{"compound": "Ta_Hf defect near the interface between amorphous HfO2 and the amorphous SiO2 beneath it", "system": "layer: amorphous HfO2, distance from interface 2: 0.1 Å, bonded atoms: 7 O", "method": "hybrid DFT (HSE06)", "remark": "one site in one model; a metastable level; the glass itself may hold the carrier; includes a wider rearrangement of the stack; not converged with the cell's size; this method missed its lab check; includes rebonding", "ε_vert(-1→-2) − E_VBM(a-HfO2) [eV]": 5.97, "E_relax after vertical transition (-1 → -2) [eV]": 1.09, "ε_vert(-2→-1) − E_VBM(a-HfO2) [eV]": 2.35, "E_relax after vertical transition (-2 → -1) [eV]": 2.53, "ΔQ (-1/-2) [amu^½ Å]": 33.3}